[HSE06] BeMnO2 (I-42d) (remark: not the ground state): shear modulus (Hill average) = 66.66 GPa, Young's modulus (Hill average) = 176.1 GPa, elastic constant C11 = 263.9 GPa, elastic constant C12 = 131.4 GPa, elastic constant C13 = 141.0 GPa, elastic constant C33 = 165.4 GPa
[MACE-MPA-0 (machine-learned potential)] Sr3NiAs2O9 (No. 164): shear modulus (Hill average) = 86.66 GPa, Young's modulus (Hill average) = 214.3 GPa, elastic constant C11 = 258.6 GPa, elastic constant C12 = 74.53 GPa, elastic constant C13 = 66.80 GPa, elastic constant C33 = 286.8 GPa
[SevenNet-0 (machine-learned potential)] Ag2Al2STe3 (No. 1), P1 configuration, 42% heteroatomic pairs: shear modulus (Hill average) = 12.22 GPa, Young's modulus (Hill average) = 33.36 GPa, highest zone-centre vibration of the computed cell = 389.4 cm⁻¹, energy relative to the C2 order = 6.098 meV/atom, Poisson's ratio (Hill average) = 0.365, longitudinal speed of sound in a polycrystal = 3.420 km/s
[MACE-MPA-0+D3(BJ) (machine-learned potential)] Cs2Rb2TeSe (No. 39): shear modulus (Hill average) = 6.61 GPa, Young's modulus (Hill average) = 17.48 GPa, highest zone-centre vibration of the computed cell = 97.95 cm⁻¹, energy relative to the Imma order = 0.359 meV/atom, Poisson's ratio (Hill average) = 0.323, longitudinal speed of sound in a polycrystal = 2.642 km/s
[PET-OMat-S (machine-learned potential)] Ti3Ta3Si4 (No. 38): shear modulus (Hill average) = 112.2 GPa, Young's modulus (Hill average) = 277.2 GPa, Poisson's ratio (Hill average) = 0.235, longitudinal speed of sound in a polycrystal = 6.156 km/s, transverse speed of sound in a polycrystal = 3.624 km/s, elastic Debye temperature = 479.4 K
[PET-OMat-S (machine-learned potential)] Sc2OsCu (No. 123): shear modulus (Hill average) = 53.04 GPa, Young's modulus (Hill average) = 136.8 GPa, elastic constant C11 = 204.7 GPa, elastic constant C12 = 63.89 GPa, elastic constant C13 = 77.60 GPa, elastic constant C33 = 140.3 GPa
[PET-OMat-S (machine-learned potential)] CoNi6Sb (No. 123): shear modulus (Hill average) = 68.21 GPa, Young's modulus (Hill average) = 181.4 GPa, elastic constant C11 = 253.5 GPa, elastic constant C12 = 136.9 GPa, elastic constant C13 = 149.3 GPa, elastic constant C33 = 221.6 GPa
[GFN1-xTB (tight binding)] TiSi3C4 (No. 38): shear modulus (Hill average) = 95.83 GPa, Young's modulus (Hill average) = 244.8 GPa, Poisson's ratio (Hill average) = 0.277, longitudinal speed of sound in a polycrystal = 9.698 km/s, transverse speed of sound in a polycrystal = 5.385 km/s
[PET-OMat-S (machine-learned potential)] Cs2ZnClI3 (No. 71): shear modulus (Hill average) = 4.51 GPa, Young's modulus (Hill average) = 11.70 GPa, Poisson's ratio (Hill average) = 0.297, longitudinal speed of sound in a polycrystal = 1.947 km/s, transverse speed of sound in a polycrystal = 1.046 km/s, elastic Debye temperature = 99.22 K
[PET-OMAD-S (machine-learned potential)] Au2SnSb (No. 227): shear modulus (Hill average) = 12.96 GPa, Young's modulus (Hill average) = 37.11 GPa, highest zone-centre vibration of the computed cell = 128.8 cm⁻¹, energy relative to the R-3m order = 2.358 meV/atom, Poisson's ratio (Hill average) = 0.431
[SevenNet-l3i5 (machine-learned potential)] Ce2Co2SnGeH2 (P4mm): shear modulus (Hill average) = 27.98 GPa, Young's modulus (Hill average) = 75.49 GPa, elastic constant C11 = 138.0 GPa, elastic constant C12 = 76.49 GPa, elastic constant C13 = 66.09 GPa, elastic constant C33 = 86.81 GPa
[PET-OMat-S (machine-learned potential)] ReIr8 (No. 139): shear modulus (Hill average) = 208.5 GPa, Young's modulus (Hill average) = 517.3 GPa, elastic constant C11 = 629.5 GPa, elastic constant C12 = 137.7 GPa, elastic constant C13 = 227.9 GPa, elastic constant C33 = 547.8 GPa
[r²SCAN] Fe7Mn3PdNi3 (No. 99) (remark: doubtful): shear modulus (Hill average) = 74.38 GPa, Young's modulus (Hill average) = 191.7 GPa, elastic constant C11 = 286.8 GPa, elastic constant C12 = 45.52 GPa, elastic constant C13 = 124.5 GPa, elastic constant C33 = 199.0 GPa
[PET-OMAD-S+D3(BJ) (machine-learned potential)] Cd6HgSe7 (No. 160): shear modulus (Hill average) = 13.25 GPa, Young's modulus (Hill average) = 36.85 GPa, elastic constant C11 = 79.07 GPa, elastic constant C12 = 47.16 GPa, elastic constant C13 = 42.63 GPa, elastic constant C33 = 83.27 GPa
[MEAM (force field)] Mn2CoNi9 (No. 123): shear modulus (Hill average) = 78.15 GPa, Young's modulus (Hill average) = 205.1 GPa, elastic constant C11 = 250.0 GPa, elastic constant C12 = 147.9 GPa, elastic constant C13 = 148.3 GPa, elastic constant C33 = 249.7 GPa
[PET-OMat-S+D3(BJ) (machine-learned potential)] K2TiBr6 (I4/m): shear modulus (Hill average) = 6.26 GPa, Young's modulus (Hill average) = 16.59 GPa, elastic constant C11 = 27.87 GPa, elastic constant C12 = 5.38 GPa, elastic constant C13 = 13.20 GPa, elastic constant C33 = 23.73 GPa
[MACE-MPA-0 (machine-learned potential)] WMnFeGa (No. 111): shear modulus (Hill average) = 79.74 GPa, Young's modulus (Hill average) = 209.3 GPa, highest zone-centre vibration of the computed cell = 255.4 cm⁻¹, energy relative to the F-43m order = 28.95 meV/atom, Poisson's ratio (Hill average) = 0.313, longitudinal speed of sound in a polycrystal = 5.029 km/s
[MACE-MPA-0 (machine-learned potential)] Cd2SnO3 (No. 164): shear modulus (Hill average) = 33.62 GPa, Young's modulus (Hill average) = 91.70 GPa, elastic constant C11 = 148.7 GPa, elastic constant C12 = 83.68 GPa, elastic constant C13 = 94.35 GPa, elastic constant C33 = 174.5 GPa
[rev-vdW-DF2] lead(II) selenide (No. 139): shear modulus (Hill average) = 28.37 GPa, Young's modulus (Hill average) = 71.59 GPa, Poisson's ratio (Hill average) = 0.262; vs experiment: PbSe (clausthalite, Fm-3m): Young's modulus 66.9 GPa; PbSe (rock salt, Fm-3m): shear modulus 25.3 GPa (ultrasonic sound velocity), Poisson's ratio 0.29 (ultrasonic sound velocity)
[PET-OMat-S (machine-learned potential)] NbNi4Al (No. 216): shear modulus (Hill average) = 75.58 GPa, Young's modulus (Hill average) = 201.0 GPa, elastic constant C11 = 265.9 GPa, elastic constant C12 = 161.9 GPa, elastic constant C44 = 97.14 GPa, Poisson's ratio (Hill average) = 0.330
[PET-OMat-S (machine-learned potential)] NiCuIn2 (P-6m2): shear modulus (Hill average) = 22.62 GPa, Young's modulus (Hill average) = 61.96 GPa, elastic constant C11 = 84.83 GPa, elastic constant C12 = 67.17 GPa, elastic constant C13 = 70.33 GPa, elastic constant C33 = 158.1 GPa
[PET-MAD-S 1.6 (machine-learned potential)] Ga4Al3P2As5 (No. 44): shear modulus (Hill average) = 42.07 GPa, Young's modulus (Hill average) = 104.8 GPa, Poisson's ratio (Hill average) = 0.246, Vickers hardness (empirical estimate) = 6.352 GPa, longitudinal speed of sound in a polycrystal = 5.407 km/s, transverse speed of sound in a polycrystal = 3.139 km/s
[SevenNet-l3i5 (machine-learned potential)] MnFe6Co (No. 123): shear modulus (Hill average) = 60.51 GPa, Young's modulus (Hill average) = 156.5 GPa, elastic constant C11 = 305.7 GPa, elastic constant C12 = 23.89 GPa, elastic constant C13 = 110.2 GPa, elastic constant C33 = 117.4 GPa
[r²SCAN] Ga4As3P (No. 215): shear modulus (Hill average) = 50.70 GPa, Young's modulus (Hill average) = 124.9 GPa, elastic constant C11 = 125.4 GPa, elastic constant C12 = 53.76 GPa, elastic constant C44 = 64.01 GPa